Calculated properties

We ran r2SCAN+rVV10 on Fm-3m NbN(100) on Fm-3m K2Te(111) and found that its shortest distance across is 2.80 Å and its interface dipole is 1.31 eV.
We ran r2SCAN+rVV10 on a CuInTe2(110) [I-42d]/Cu2O(110) [Pn-3m] junction and found that its shortest distance across is 2.06 Å.
When P6/mmm VB2(10-11) on P-4m2 InGaP2(100) [zincblende (110)] is calculated with r2SCAN+rVV10, the shortest distance across is 1.92 Å and the interface dipole is 0.210 eV.
When a MoSi2(001) [I4/mmm]/Ag2SiS3(001) [P2_1/c] junction is calculated with r2SCAN+rVV10, the shortest distance across is 2.46 Å and the interface dipole is 0.0114 eV.
When a Ti(10-11) [P6_3/mmc]/NaAlF4(010) [Cmcm] junction is calculated with r2SCAN+rVV10, the shortest distance across is 2.30 Å and the interface dipole is 2.11 eV.
When a TaB2(0001) [P6/mmm]/Li3N(10-10) [P6/mmm] junction is calculated with r2SCAN+rVV10, the shortest distance across is 1.88 Å and the interface dipole is 3.21 eV.
We ran r2SCAN+rVV10 on a TaSi2(0001) [P6_422]/In4Sn3O12(001) [P-1] junction and found that its shortest distance across is 1.70 Å and its interface dipole is -0.765 eV.
We ran r2SCAN+rVV10 on an Ag(111) [Fm-3m]/Ba2ZnN2(110) [I4/mmm] junction, fit 4 and found that its shortest distance across is 2.54 Å and its interface dipole is 2.16 eV.
When a W(100) [Im-3m]/SiO2(100) [I-42d] junction, fit 4 is calculated with r2SCAN+rVV10, the shortest distance across is 1.91 Å.
We ran r2SCAN+rVV10 on a Cu(100) [Fm-3m]/Si3Ge(110) [P-4m2] [diamond structure (100)] junction and found that its shortest distance across is 2.32 Å and its interface dipole is -0.315 eV.
We ran r2SCAN+rVV10 on an Ag(111) [Fm-3m]/SrWO4(101) [I4_1/a] junction, fit 3 and found that its shortest distance across is 2.45 Å and its interface dipole is 1.26 eV.
When a PtIn2(111) [Fm-3m]/BN(0001) [P6_3/mmc] junction is calculated with r2SCAN+rVV10, the shortest distance across is 3.30 Å and the interface dipole is 0.723 eV.
We ran r2SCAN+rVV10 on a Ni2Si(101) [Pnma]/Bi2GeTe4(0001) [R-3m] junction and found that its shortest distance across is 2.46 Å and its interface dipole is 0.268 eV.
When a TiN(100) [Fm-3m]/InP(100) [F-43m] junction is calculated with r2SCAN+rVV10, the shortest distance across is 2.33 Å and the interface dipole is -1.13 eV.
When an YSi2(001) [I4_1/amd]/ZnGeP2(110) [I-42d] junction, fit 2 is calculated with r2SCAN+rVV10, the shortest distance across is 2.20 Å and the interface dipole is -0.337 eV.
When a TiN(100) [Fm-3m]/Mg2Ge(111) [Fm-3m] junction is calculated with r2SCAN+rVV10, the shortest distance across is 2.20 Å and the interface dipole is -0.155 eV.